Simulation summary

carbon at a Σ5 coincidence-site-lattice symmetric tilt boundary in fcc Ir, (310) plane and [001] tilt axis, 1.07 solute atoms per nm² by r2SCAN meta-GGA (remark: this method missed its lab check) => energy change on moving the solute from its most stable bulk Ir site to the most stable segregation site (negative if bound) -1.92 eV